We ran DFT (r2SCAN) on Re6Fe6AlGa3 (space group Fmm2) and found that its total magnetic moment per atom is 1.00 Bohr magnetons per atom.

In the lab, Fe3Al (Fm-3m) shows a saturation moment per atom of 1.3 μB. When Fe<sub>3</sub>Al (space group Cmcm, No. 63) is calculated with DFT (r2SCAN), the total magnetic moment per atom is 1.77 Bohr magnetons per atom.

When TiFe<sub>2</sub>Ga(110) surface (space group Fm-3m, No. 225) (8.1 Å film) is calculated with PBEsol+SOC, the total magnetic moment per atom is 0.45 Bohr magnetons per atom.

We ran SOGGA11 on SrMnF<sub>6</sub> (space group R-3m, No. 166) and found that its total magnetic moment per atom is 0.38 Bohr magnetons per atom.

When Fe<sub>2</sub>CoNi<sub>2</sub>(10-11) surface (space group R-3m, No. 166) (6.4 Å film) is calculated with DFT (r2SCAN), the total magnetic moment per atom is 1.83 Bohr magnetons per atom.

When CrRh<sub>3</sub>(311) surface (space group Pm-3m, No. 221) (4.5 Å film) is calculated with DFT (r2SCAN) (remark: doubtful), the total magnetic moment per atom is 0.18 Bohr magnetons per atom.

When CoFe(110) surface (space group Pm-3m, No. 221) (7.9 Å film) is calculated with HSE12s, the total magnetic moment per atom is 2.50 Bohr magnetons per atom.

We ran WC on Fe<sub>5</sub>Si(11-20) surface (space group P-3m1, No. 164) (7.9 Å film) and found that its total magnetic moment per atom is 1.81 Bohr magnetons per atom.